Computed values

Experimentally, CuI (F-43m) has an electron affinity of 3 eV. The (110) facet of gamma-CuI (space group #216) (14.8 Å film) was studied in r²SCAN, where its electron affinity equals 2.88 eV.